[PBEsol] GaAlAu6Sr4 in #42 (remark: doubtful: the cell and its end members may not have kept one structure): formation energy referenced to the Pmm2 phases of Sr2Au3Ga and Sr2Au3Al = -0.365 meV/atom